Simulation summary

## zinc-blende CdTe in F-43m, Cl on Te's site next to interstitial H, charge 0, Cs symmetry, local vibrational mode: the highest of 4, an asymmetric Cd-H-Cd stretch
RPBE at r2SCAN's lattice results
remark: rough, as the stretch pulls hard on its neighbours
ω_harm (64-site cell, 1 k-point): 1444 cm⁻¹

## bimolecular gas-phase exchange WH2Br3 + BH3 → WH3Br2 + BH2Br
collision-limit rate theory on r2SCAN-D4//ωB97X-D3(BJ) results
remark: not checked against measurements; no saddle was found, and the real rate may be far lower; strong spin-orbit coupling is left out
log10 k∞ at 100 °C (upper limit, k∞ in cm³ molecule⁻¹ s⁻¹): -12.9
log10 k∞ at 200 °C (upper limit, k∞ in cm³ molecule⁻¹ s⁻¹): -11.9
log10 k∞ at 300 °C (upper limit, k∞ in cm³ molecule⁻¹ s⁻¹): -11.3
log10 k∞ at 400 °C (upper limit, k∞ in cm³ molecule⁻¹ s⁻¹): -10.8

## α-cristobalite SiO2(101) at a single-silanol coverage of 4.9 groups/nm², etch step (*O)3Si(CH3) + HCl(g) → (*O)3SiCl + CH4(g) (HCl replacing CH3), 1.63 nm² cell
HSE06-D3(BJ)//r2SCAN+rVV10 results
remark: r2SCAN+rVV10 missed its lab check on barriers
E_act (adsorbed reactants → TS): 2.11 eV

## amorphous gallium zinc oxide with an atomic Ga:Zn ratio of 1:2, O atom (bonded to 1 Ga and 2 Zn; to 1 Ga and 3 Zn without the defect; 2.89 Å from the defect) at interstitial H (charge +1; as a hydroxyl; nearest metals Zn at 2.4 Å, Zn at 2.5 Å, Zn at 2.6 Å, Zn at 3.2 Å and Zn at 3.2 Å)
DFT-r2SCAN results
remark: such values missed their lab check; a learned potential made the glass
¹⁷O quadrupolar coupling constant C_Q: 5.69 MHz
η (EFG): 0.65

## aqueous etch step in which HF2⁻ breaks the Si-O bond of the Si(CH2Cl)(CH3)2-OSiH3 cluster (a model for a silylated oxide or low-k layer), 3 further explicit waters, etchant at 1 mol/L, associative path
r2SCAN-D4/SMD//B3LYP-D4 results
remark: this method missed its lab check
ΔG‡ at 25 °C (maximum rise in G from the reactants or any prior minimum): 72.5 kJ mol⁻¹
log10 of the reaction rate per bond in 1/s from the Eyring equation at 25 °C with 1 M etchant: 0.1

## aqueous-phase oxidation of GeH(OH)2-SiH3 (a cluster representing SiGe) at the Ge-Si bond by the HO2⁻ ion, 3 further explicit waters, etchant at 1 mol/L, multistep oxidation
ωB97M-V/SMD//B3LYP-D4 results
remark: this method missed its lab check; ωB97M-V's barriers for Ge and SiGe are far above those from measured etch rates
Gibbs energy of activation at 25 °C taken as the largest increase from the reactants or any preceding minimum on or off the reaction path: 45.5 kJ mol⁻¹
log10 of the reaction rate per bond in 1/s from the Eyring equation at 25 °C with 1 M etchant: 4.8

## vacancy-compensated Mg-doped Pca2₁ Hf0.5Zr0.5O2, Mg on 6.25% of cation sites and vacancies on 3.12% of O sites, clamped to the polar phase's (111) plane at 0% biaxial strain, in its own lowest orientation, one quasi-random Hf15Zr15Mg2O62 cell
DFT-PBEsol results
remark: not checked against measurements
shortest pseudocubic lattice parameter: 5.046 Å
intermediate pseudocubic lattice parameter: 5.058 Å
longest edge of the pseudocubic cell: 5.224 Å

## the reaction 2 NiCp2(g) + 13/4 [AlH(CH3)2]2(g) → Ni2Al3(s) + 7/2 Al(CH3)3(g) + 4 CpH(g) + 5/2 CH4(g)
ωB97M-V with measured sublimation enthalpies and rev-vdW-DF2's formation energy of the solid results
remark: this method missed its lab check
heat of reaction at 298 K (ΔH): -3.98 eV

## reaction Ta((CH3)3CN)(N(CH3)2)2* → Ta((CH3)3CN)(N(CH3)2)* + N(CH3)2* on N-terminated ε-TaN(10-11)
optB88-vdW//rev-vdW-DF2 results
remark: the same calculation in rev-vdW-DF2 missed its lab check
activation energy from the adsorbed reactant: 0.93 eV

## an SnS-type monolayer of GeTe, in a form with the polar displacement turned along the zigzag axis, on the polar form's lattice
r2SCAN+rVV10 results
remark: not checked against measurements; the gap closes, so it's sensitive to the k-mesh
E − E_polar: 85.53 meV per 4-atom cell

## diamond(100)-(2×1), with one H on each dimer atom, after replacing 1.0 H per nm² by F, 1.01 nm² cell
r2SCAN+rVV10 results
remark: this method missed its lab check on level shifts
E_HOMO of the slab's top half (vs. vacuum level): -4.68 eV
lowest unoccupied state in the upper half of the slab, referenced to the vacuum level: -0.46 eV

## amorphous indium gallium oxide with an atomic In:Ga ratio of 1:1, In atom (bonded to 5 O and 1 H; to 5 O without the defect; 1.99 Å from the defect) at an O vacancy holding one H (charge -1; as H on metal; the missing O was bonded to 1 In and 2 Ga; nearest metals Ga at 1.6 Å, Ga at 1.6 Å, In at 2.3 Å, In at 3.4 Å and Ga at 3.6 Å)
DFT-r2SCAN results
remark: not checked against measurements; a learned potential made the glass; metals trap two of the electrons, and in HSE06 such forms are almost never as stable as charge +1; without the cell's charged background, about 0.2 eV higher per unit of positive charge; with the core hole its sign may differ
initial-state ΔBE(In 1s) vs. the In mean in the defect-free film: 0.21 eV
initial-state ΔBE(In 1s) vs. the same atom without the defect: -0.23 eV

## amorphous indium gallium oxide with an atomic In:Ga ratio of 1:5, Ga atom (bonded to 5 O; 2.35 Å from the defect) at interstitial H (charge -1; as H on metal; nearest metals Ga at 1.6 Å, Ga at 2.3 Å, Ga at 2.4 Å, Ga at 2.8 Å and Ga at 3.0 Å)
DFT-r2SCAN results
remark: such values missed their lab check; a learned potential made the glass; usually not the lowest form at this charge
NQCC C_Q for Ga-71: 15.4 MHz
η (EFG): 0.41

## zinc-blende SiGe in F-43m, Hg on Si's site, an ordered alloy, charge 0, spin 1, about C3v symmetry, nucleus: Hg with 4 Ge at 2.49 to 2.59 Å, part of the defect, 2.59 Å from the atom with the most spin
PBEsol on HSE06 geometries results
remark: the ground state is unsure
∫(ρ↑ − ρ↓) dV over the atom's Voronoi cell: 0.172 electrons

## 180° ferroelectric domain wall parallel to (010) in the polar orthorhombic (Pca2_1) phase of Hf0.375Zr0.625O2, with the tetragonal pattern reversed and the polar layers in register, which is locally Pbca, one random arrangement of 168 sites
r2SCAN on r2SCAN+rVV10 geometries results
remark: not checked against measurements
DW energy: -19 mJ/m²

## alpha-quartz germanium dioxide, Y substituting for Ge paired with Y substituting for Ge, charge 0, atom: Y with 6 O at 2.10 to 2.85 Å, part of the defect
PBEsol ΔSCF on r2SCAN geometries results
remark: such values missed their lab check, which had only other elements
ΔEB(Y 3d) relative to Y_Ge (q = -1): 1.23 eV